Calculated properties

LaTaO$_{4}$ [I4$_{1}$/a, No. 88] by N12-SX → calculated min. direct gap 6.595 eV
NbRh [P4/mmm], Pt substituting for Rh, 1 in 16 by r2SCAN+SOC → density of states N(E) averaged over approximately E$_{F}$ ± 0.4 eV 0.828 states/eV per atom
Ni [Fm$\bar{3}$m, No. 225], substitutional W atom, 6.25% W substitution by rMS-RPBEl → density of states N(E) averaged over approximately E$_{F}$ ± 0.4 eV 1.157 states/eV per atom, spin polarization near E$_{F}$ -59.45 %, M$_{tot}$ per cell 7.363 μB, maximum site-projected spin moment 0.766 μB
ZrS$_{2}$I$_{2}$ [P$\bar{1}$, No. 2], 2D slab, 3-layer by r2SCAN+D3(BJ)-ATM → electron affinity 4.59 eV
Zn$_{2}$SiO$_{4}$-V [Imma, No. 74] by DFT-HSE06 (remark: doubtful: it includes the strain energy of another functional's geometry) → ΔH$_{f}$ -2.09 eV atom⁻¹; vs experiment: Zn2SiO4 (R-3): formation enthalpy -1636.7 kJ/mol (298 K)
Co$_{5}$Ir$_{7}$ [Cmmm, No. 65] by PBEsol+DMFT → max. long-lived d moment (PM state) 0.618 μB, largest unscreened (instantaneous) d-shell local moment 1.589 μB, quasiparticle mass renormalisation 1.562
Cs$_{2}$TaBr$_{2}$Cl$_{2}$I$_{2}$ [Fmmm, No. 69] by DFT-HSE06 (remark: doubtful: a missing or small moment may come from starting with too little spin, or none) → calculated band gap 0.00 eV
W3MoSSe7 [Pm], neutral Se vacancy (site 3 of 7), 24-atom cell by r2SCAN+rVV10 → mean outward relaxation of the nearest neighbours around the defect -0.079 Å, displacement d$_{max}$ of the most displaced host atom 0.098 Å
MgVO2 [I41/amd], Ti substituting for V, 1 in 8 by DFT-r2SCAN → M$_{tot}$ per cell 1 μB, maximum site-projected spin moment 2.306 μB
hexagonal U$_{3}$O$_{8}$, (10$\bar{1}$0) face, 11.7 Å thin film by DFT-PBEsol → average nearest-neighbour interatomic distance 2.056 Å, film thickness measured between the outermost atomic centers 10.46 Å, smallest interatomic separation 1.963 Å
stannite Cu2HgSnSe4 [I-42m], Zr substituting for Cu, 10% Zr by DFT-HSE06 (remark: doubtful) → calculated max. energy gap near E$_{F}$ 0.321 eV, calculated ε(lowest unoccupied) − ε(highest occupied) 0.000 eV; vs experiment: undoped Cu2HgSnSe4 (stannite, I-42m): band gap 0.17 eV (300 K, direct)
Zr$_{4}$AgZn [P4/mmm, No. 123], (110) face, 4.6 Å thin film by r2SCAN+D3(BJ)-ATM → γ$_{surf}$ 1.88 J/m2
ZnBi2F8 [C2/m], (010) surface, 7.3 Å film by DFT-r2SCAN → electron affinity 3.05 eV
HfNb$_{3}$CN$_{2}$ [Imm2, No. 44], (100) face, 11.0 Å thin film by r2SCAN+rVV10 → work function φ 3.23 eV
YZrBi [I4/mmm, No. 139], (100) face, 6.4 Å thin film by DFT-r2SCAN → average nearest-neighbour interatomic distance 3.094 Å, film thickness measured between the outermost atomic centers 4.539 Å, smallest interatomic separation 2.986 Å
RbAgBr$_{3}$ [I4/m, No. 87], neutral vacancy on the Ag sublattice (site 1 of 2), 30-atom cell, μ$_{i}$ = μ$_{i}$(pure element) by DFT-PBEsol → formation energy E$_{f}$ 1.37 eV
CsRbAuP [P2$_{1}$/m, No. 11] by DFT-r2SCAN → a 6.379 Å, b-axis lattice constant 6.579 Å, cell parameter along the c axis 6.740 Å
SrAuZnSi$_{2}$ [I$\bar{4}$m2, No. 119], (100) face, 8.5 Å thin film by DFT-r2SCAN → density of states N(E) averaged over approximately E$_{F}$ ± 0.2 eV 0.337 states/eV per atom
In$_{3}$Al$_{3}$P$_{2}$Sb$_{4}$ [P1, No. 1], neutral P-on-Al antisite (site 1 of 3), 24 atoms/cell by HSEsol → calculated max. energy gap near E$_{F}$ 0.258 eV, calculated ε(lowest unoccupied) − ε(highest occupied) 0.258 eV
TiTaZnC [R3m], (11-20) surface, 4.6 Å film by DFT-HSE06 → work function φ 3.59 eV
TiIr$_{2}$ [Cmmm, No. 65], (010) face, 17.7 Å thin film by SCAN+rVV10 → work function φ 5.31 eV
Ga$_{2}$AsBi [I$\bar{4}$2d, No. 122] by PET-OMat-S (machine-learned potential) → ΔH$_{f}$ -0.12 eV atom⁻¹
HfZrN [P3m1, No. 156], (11$\bar{2}$0) face, 8.1 Å thin film by DFT-r2SCAN → work function φ 3.05 eV
Cs$_{2}$ZnSnTe$_{4}$ [I$\bar{4}$2m, No. 121] by r2SCAN+SOC → direction-averaged hole mass m$_{h}$ (harmonic mean) 0.496 mₑ